First-principles data

formula, space group, system, theory, K0 [GPa]
Cr2NbVO8, Pmmm, -, PET-OMat-S (machine-learned potential), 198
intermetallic TiFe5Co3, "Imm2, orthorhombic", -, SevenNet-l3i5 (machine-learned potential), 211
Ag2HgSnSe3Te, "Cm, monoclinic", -, PBEsol, 49
Ca3PClBr2, "P4/mmm, tetragonal", -, PBEsol, 41
Al3P2As, "C2/c, monoclinic", -, PET-MAD-S 1.6 (machine-learned potential), 97
NbNi8, I4/mmm, -, SevenNet-l3i5 (machine-learned potential), 193
intermetallic MgSc3Pt2, "P4/mmm, tetragonal", -, PET-OMat-S (machine-learned potential), 84
TaRh3B (tantalum rhodium boride), "Pm-3m, cubic", at the lattice parameters of HfRh3B, r2SCAN, 242